Compound	Symmetry	Case	Method	Remark	Result
tetragonal Rh2YGe2	I4/mmm	Ge 3d5/2 XPS peak	hybrid DFT (HSE06)	-	Fermi-level-referenced binding energy (BE) 28.87 eV
α-quartz BeF2	P3121	CB electrons	r2SCAN with spin–orbit coupling	-	Seebeck coefficient at 900 K and a carrier concentration of 1e+18 cm⁻³ -580 μV K⁻¹; Seebeck coefficient at 900 K and a carrier concentration of 1e+19 cm⁻³ -383 μV K⁻¹; Seebeck coefficient at 900 K and a carrier concentration of 1e+20 cm⁻³ -194 μV K⁻¹
orthorhombic PdPbO2	Imma	-	HSE06 with spin–orbit coupling	-	σ/τ (undoped, 600 K) 0.00050 ×10¹⁸ per Ω m s; σ/τ (undoped, 900 K) 0.020 ×10¹⁸ per Ω m s
tetragonal Sr4As2O	I4/mmm	-	r2SCAN with spin–orbit coupling	-	σ/τ (undoped, 900 K) 0.00071 ×10¹⁸ per Ω m s
orthorhombic Sr3BaSi2	Pmc21	-	DFT (r2SCAN)	-	average on-site IFC (Ba) 46 N/m; average on-site IFC (Sr) 56 N/m; average on-site IFC (Si) 58 N/m
tetragonal SrLi2GeS4	I-42m	at 600 K	DFT (r2SCAN)	-	a-axis lattice thermal conductivity 1.8 W m-1 K-1; lattice thermal conductivity κl in the b direction 1.8 W m-1 K-1; LTC along the c-axis 1.4 W m-1 K-1
tetragonal Bi2YbO4Br	P4/mmm	at 600 K	DFT (r2SCAN)	-	50% quantile of the κL-weighted phonon frequency distribution 58 cm^-1; 90% quantile of the κL-weighted phonon frequency distribution 322 cm^-1
monoclinic GdS2	P21/c	-	r2SCAN and PBEsol	-	strongest IR peak position 201 cm^-1; intensity of the strongest IR band 326 km/mol; total infrared absorption intensity 1247 km/mol; highest polar LO phonon frequency 302 cm^-1
rhombohedral Bi2SeS2	R-3m	CB electrons	r2SCAN with spin–orbit coupling	The undoped crystal's own electrons and holes change the coefficient by 10 μV/K or more up to 10¹⁸ per cm³ at 600 K and up to 10¹⁹ at 900 K, and the second set's often at heavier doping and lower temperature too. Those values hang on the gap, and on giving electrons and holes the same relaxation time. r2SCAN usually makes a gap too narrow. HSE06 gives these bands a gap of 0.62 eV	Seebeck coefficient at 600 K and a carrier concentration of 1e+18 cm⁻³ -288 μV K⁻¹; Seebeck coefficient at 600 K and a carrier concentration of 1e+19 cm⁻³ -241 μV K⁻¹; Seebeck coefficient at 600 K and a carrier concentration of 1e+20 cm⁻³ -94 μV K⁻¹
Sr2Zn2Sb2O	P63/mmc	-	DFT (r2SCAN)	-	vibrational Helmholtz energy A_vib at 50 K 27 meV atom⁻¹; vibrational Helmholtz energy A_vib at 100 K 22 meV atom⁻¹; vibrational Helmholtz energy A_vib at 200 K 0.0 meV atom⁻¹; vibrational Helmholtz energy A_vib at 298 K -34 meV atom⁻¹; vibrational Helmholtz energy A_vib at 600 K -180 meV atom⁻¹; vibrational Helmholtz energy A_vib at 1000 K -433 meV atom⁻¹
orthorhombic FeSO4	Pnma	-	r2SCAN+U	-	one-dimensional rms displacement of Fe atoms at 298 K 0.091 angstrom; one-dimensional rms displacement of S atoms at 298 K 0.075 angstrom; one-dimensional rms displacement of O atoms at 298 K 0.100 angstrom
Ca2Mg2As3	C2/m	-	DFT (r2SCAN)	-	high-frequency dielectric constant 8.73; lattice contribution to the permittivity ε_latt 7.72; refractive index 2.95; optical anisotropy Δn 0.239; below-bandgap Fresnel reflectance 0.244; electronic contribution to the polarizability 28.5 Å³ per formula unit